The etch step (*C)3SiH + I(g) → (*C)3Si• + HI(g) (I• taking H) on H-terminated 4H-SiC(0001) (one H per surface Si atom) (0.98 nm² surface cell) was studied in HSE06-D3(BJ)//r²SCAN+rVV10 with a CCSD(T) cluster correction (remark: not checked against measurements; on the hexagonally stacked one of this polytype's two terraces; without the halogen atom's spin-orbit coupling), where its adsorption energy of the pre-reaction complex (negative if exothermic) equals -0.24 eV and its overall reaction energy (isolated reactants to isolated products) equals 0.74 eV.